Computed values

According to r2SCAN+rVV10 and r2SCAN, InBa3As3 (Pnma) has a mean longitudinal polar phonon of 20 meV.

According to DFT-r2SCAN, ordered Sc0.125Al0.875N (Cm) has a Frohlich binding (hole) of 242 meV and a Frohlich binding (electron) of 75 meV.